Computed values

Ca₃N₈NaTa₄ (space group R3̄m, #166) by r2SCAN -> density 8.478 g/cc, ⟨d_NN⟩ 2.223 Å, a 6.298 Å, unit-cell parameter c 16.75 Å, avg. distance from Ca to its 6 NNs 2.434 Å, avg. distance from Na to its 6 NNs 2.450 Å
Bi₄CaCs₄Mg₂Sr (space group I4̄2m, #121) by HSE06 -> density 4.931 g/cc, ⟨d_NN⟩ 3.449 Å, a 7.541 Å, unit-cell parameter c 18.28 Å, avg. distance from Sr to its 4 NNs 3.243 Å, avg. distance from Ca to its 4 NNs 3.144 Å